A surface Ir atom (bonded to H and 9 Ir; level with the adsorbate-free surface's top heavy atom; one of 6 alike) beside reacted RuCp2 (split into C10H8Ru (on Ir) and 2 × H (on Ir)) on bare Ir(111) (coverage 0.98 per nm²) was studied in r²SCAN on r²SCAN+rVV10 geometries (remark: other products may be lower), where its net Bader charge of the iridium atom in the ground state equals -0.04 e and its atoms-in-molecules (AIM) charge on Ir with the core vacancy present and its charge counted equals -0.20 e.